Compound, System, Theory, Remark, Quadrupole interaction constant C_Q of the ⁷¹Ga nucleus [MHz], Electric field gradient asymmetry parameter
amorphous InGaZnO4 (cooled at 270 K/ps), "Ga atom (bonded to 4 O at 1.80 to 1.87 Å), defect-free, quenched sample 4", r²SCAN, such values missed their lab check; a learned potential made the glass, -11.7, 0.49